- Rh2NiGe in Fm-3m, (110) surface, 6.2 Å film: hybrid DFT (HSE06) work function φ 4.49 eV
- PdO2F2 in P-1, neutral F vacancy (site 2 of 2), 30-atom cell: DFT (LDA) net spin magnetic moment per cell 0.999 μB, maximum spin magnetic moment on a single atom 0.148 μB